First-principles data

r2SCAN gives BaYBS4 (C2/m, monoclinic) a formation energy from the elements of -1.78 eV atom⁻¹.
PBEsol predicts that Pd7AlGe2 (I4/mmm, tetragonal) has a formation energy from the elements of -0.57 eV atom⁻¹.
PET-OMAD-S (machine-learned potential) gives ordered ReSe0.75Te1.25 (Cm, monoclinic) (remark: doubtful: it includes the strain energy of another functional's geometry) a formation energy from the elements of -0.01 eV atom⁻¹.
PBEsol predicts that ScNi4As2 (P42/mnm, tetragonal) has a formation energy from the elements of -0.64 eV atom⁻¹.
MACE-MPA-0 (machine-learned potential) gives ordered FeIn0.2Al0.8 (P4/mmm, tetragonal) a formation energy from the elements of -0.18 eV atom⁻¹.
RPA@r²SCAN gives IrCuZnGa (I-4m2, tetragonal) a formation energy from the elements of -0.28 eV atom⁻¹.
HSE06 gives Ta3MgN (Cmcm, orthorhombic) (remark: doubtful: it includes the strain energy of another functional's geometry) a formation energy from the elements of -0.45 eV atom⁻¹.
HSE06 predicts that Cs2SH2Br4 (I4/mmm, tetragonal) has a formation energy from the elements of -0.54 eV atom⁻¹.
WC predicts that FeGa4Al (I4/mcm, tetragonal) (remark: doubtful: it includes the strain energy of another functional's geometry) has a formation energy from the elements of -0.15 eV atom⁻¹.
RPA@r²SCAN gives W2Al3C5 (R-3m, rhombohedral) a formation energy from the elements of 0.21 eV atom⁻¹.
HSE06 predicts that InGaAl5P7 (R3m) has a formation energy from the elements of -0.63 eV atom⁻¹.
LDA gives InCoS2 (P63/mmc, hexagonal) (remark: doubtful: it includes the strain energy of another functional's geometry) a formation energy from the elements of -0.52 eV atom⁻¹.
r²SCAN+SOC predicts that Nb6Pd3Au (Amm2, orthorhombic) has a formation energy from the elements of -0.26 eV atom⁻¹.
r2SCAN gives ordered Sn3.5Si0.5Pb3 (R3m, rhombohedral) a formation energy from the elements of 0.16 eV atom⁻¹.
r2SCAN gives Ru3Co3Ni (I4mm, tetragonal) (remark: doubtful) a formation energy from the elements of 0.16 eV atom⁻¹.
PET-OMat-S (machine-learned potential) gives ordered SnS0.75Te0.25 (C2/m, monoclinic) a formation energy from the elements of -0.37 eV atom⁻¹.
MS2 predicts that Na2TeF6 (P-31m, trigonal) (P-31m ordering, 33% unlike pairs) has a formation energy from the elements of -1.93 eV atom⁻¹.
TM predicts that diantimony pentoxide (Sb2O5) (C2/c, monoclinic) has a formation energy from the elements of -1.49 eV atom⁻¹. When it is measured, the formation enthalpy is -234 kcal/mol (298 K).
HSE06 predicts that NbMn4Co (F-43m, cubic) (remark: doubtful: the cell isn't fully relaxed) has a formation energy from the elements of 0.32 eV atom⁻¹.
LDA gives Mg5BeSSe5 (R3) (remark: doubtful: it includes the strain energy of another functional's geometry) a formation energy from the elements of -1.20 eV atom⁻¹.
PBEsol predicts that In4PAs2Sb (P-4m2) has a formation energy from the elements of -0.14 eV atom⁻¹.
r²SCAN+rVV10 predicts that spinel MgNi2O4 (remark: doubtful: it includes the strain energy of another functional's geometry) has a formation energy from the elements of -1.68 eV atom⁻¹.
PBEsol predicts that ordered SrSe0.25Te0.75 (Cmmm, orthorhombic) has a formation energy from the elements of -1.80 eV atom⁻¹.
PET-OMat-S (machine-learned potential) predicts that NiZrGeAs (P4/nmm, tetragonal) has a formation energy from the elements of -0.69 eV atom⁻¹.